With r2SCAN+rVV10, we obtain for the band of the rock of CH2 bonded to C and Mo (one mode per cell) at the reacting site after the step O-MoCl4* + AlEt3 → O-MoEtCl3* + AlEt2Cl (earlier: MoCl5 binds at O-H and loses Cl as HCl) on α-cristobalite SiO<sub>2</sub>(101) surface with 4.9 single silanol groups per nm² (1.6 nm² per periodic cell) (remark: such values missed their lab check in r2SCAN+rVV10; the product may have lower forms) a harmonic wavenumber of 749 cm-1 and a harmonic wavenumber with D in place of H of 552 cm-1.